Q: What does DFT (PBEsol) give for H diffusion along the Σ = 5 symmetrical [001] tilt boundary on the (210) plane in body-centred cubic Mo (remark: the same calculation in r2SCAN missed its lab check)?
A: The substitutional H energy relative to the most stable H site there is 0.58 eV and the interstitial H energy relative to the most stable H site there is 0.00 eV.